Calculated properties

hafnium germanide Hf2Ge (I4/mcm, tetragonal) / DFT (r2SCAN) / near-Fermi-level density of states (DOS, window half-width ≈ 0.4 eV): 0.376 states/eV per atom
TaSn3S5Se3 (Pm, monoclinic) / SOGGA / near-Fermi-level density of states (DOS, window half-width ≈ 0.4 eV): 0.173 states/eV per atom